{"compound": "orthorhombic Hg5ZnP2BiAs", "space_group": "#38", "method": "DFT-PBEsol", "remark": "doubtful", "density of states within about 0.2 eV of the Fermi level [states/eV per atom]": 0.173}
{"compound": "η2-AlCu", "space_group": "C2/m", "method": "DFT-PBE", "density of states within about 0.2 eV of the Fermi level [states/eV per atom]": 0.198}
{"compound": "hexagonal TiReS2Se2", "space_group": "#187", "method": "PBE+D3(BJ)", "density of states within about 0.2 eV of the Fermi level [states/eV per atom]": 0.682, "spin polarisation near the Fermi level [%]": 51.19, "largest spin moment on one atom [μB]": 0.328}
{"compound": "tetragonal Hf3VCN3", "space_group": "#107", "method": "DFT-PBEsol", "remark": "doubtful", "density of states within about 0.2 eV of the Fermi level [states/eV per atom]": 0.419}